- Langmuir–Hinshelwood step cyclo[C(C(CH₂)(CH₃))CHCHC(CH₃)(O)CHCH](a) + O(a) → cyclo[C(C(CH)(CH₃))CHCHC(CH₃)(O)CHCH](a) + OH(a) over Ru(10-11): harmonic transition-state theory on RPBE//rev-vdW-DF2 log10 kb (s⁻¹ per site, unit coverages) at 300 °C 4.0